First-principles data

Compound  Space group  System  Functional  Remark  Result
monoclinic SnSi₇  P2₁/m, No. 11  -  HSE06  -  density of states within about 0.4 eV of the Fermi level 0.096 states/eV per atom
L12 CrPt₃  -  Au_{Cr}, doped with 12.5% gold  HSE06  -  density of states within about 0.4 eV of the Fermi level 0.762 states/eV per atom; spin polarisation near the Fermi level 27.81 %; net spin moment of the cell 22.78 μB; largest spin moment on one atom 3.389 μB
rhombohedral MoWRu₆Ge₈  R3, No. 146  -  LDA  -  density of states within about 0.4 eV of the Fermi level 0.618 states/eV per atom
ScRhAs  P31m  Si substituting for As (next to 6 Rh and 3 Sc), 1 in 9  r2SCAN  -  density of states within about 0.4 eV of the Fermi level 0.594 states/eV per atom
monoclinic W₃ReSe₇Te  Pm, No. 6  P_{Se} (site 1 of 7), doped with 14.3% phosphorus  rVV10  doubtful: the average over energy may be far from the value at the Fermi level itself, and can even change the other way  density of states within about 0.4 eV of the Fermi level 0.100 states/eV per atom
monoclinic Hf₂TiTaS₂Te₅Se  Pm, No. 6  -  r2SCAN+D3(BJ)  -  density of states within about 0.4 eV of the Fermi level 0.416 states/eV per atom; energy of mixing from Hf3TaS2Te5Se and Ti3TaS2Te5Se in the Pm structure -3.935 meV/atom
triclinic Hf₄TaSSe₉  P1, No. 1  neutral V_{Se} (site 2 of 9), supercell size: 30 atoms  HSE06+D3(BJ)  -  density of states within about 0.4 eV of the Fermi level 0.235 states/eV per atom
triclinic Sn₂SiGe₂  P1, No. 1  -  HSEsol  doubtful: the average over energy may be far from the value at the Fermi level itself, and can even change the other way  density of states within about 0.4 eV of the Fermi level 0.029 states/eV per atom
hexagonal Sc₆PtSe₂  P6̄2m, No. 189  neutral Pt_{Sc} (4-fold site), supercell size: 27 atoms  optB88-vdW  -  density of states within about 0.4 eV of the Fermi level 0.936 states/eV per atom
rhombohedral Be₁₇Hf₂  R3̄m, No. 166  neutral V_{Hf}, supercell size: 38 atoms  PBEsol  -  density of states within about 0.4 eV of the Fermi level 0.182 states/eV per atom
Sc2Pt10SbAs  I4/mmm  -  MS2  doubtful: the average over energy may be far from the value at the Fermi level itself, and can even change the other way  density of states within about 0.4 eV of the Fermi level 0.232 states/eV per atom
hexagonal V₄AuSiC₂  P6̄m2, No. 187  neutral Si_{Au}, supercell size: 32 atoms  r2SCAN+SOC  -  density of states within about 0.4 eV of the Fermi level 0.696 states/eV per atom
skutterudite PrRu₄P₁₂  -  neutral P_{Ru}, supercell size: 34 atoms  mBEEF  -  density of states within about 0.4 eV of the Fermi level 0.264 states/eV per atom; spin polarisation near the Fermi level 88.23 %; net spin moment of the cell 5.026 μB; largest spin moment on one atom 2.251 μB
T′-La₂CuO₄  I4/mmm, No. 139  Br_{O} (4-fold site), doped with 12.5% bromine  optPBE-vdW  -  density of states within about 0.4 eV of the Fermi level 0.245 states/eV per atom
cubic NiAu₇  Fm3̄m, No. 225  -  rMS-RPBEl  doubtful: the average over energy may be far from the value at the Fermi level itself, and can even change the other way  density of states within about 0.4 eV of the Fermi level 0.530 states/eV per atom
Pd5Cu7  C2/m  Pt substituting for Pd (next to 10 Cu and 2 Pd), 10% Pt  r2SCAN+D3(BJ)  -  density of states within about 0.4 eV of the Fermi level 0.471 states/eV per atom